The reaction HF(g) → HF(surface, split or whole) on SrO-terminated (001) surface of tetragonal SrTiO₃, bare before adsorbing 0.8 HF per nm² (1.21 nm² surface cell) was studied in RPBE//r2SCAN+rVV10 (remark: not checked against measurements), where its integral reaction energy at this coverage, averaged from zero coverage equals -1.96 eV.